Calculated properties

formula & symmetry & method & total magnetic moment per atom [μB/atom] \\
\hline
Cu2NiO2 & P-3m1, No. 164 & HSE & 0.36 \\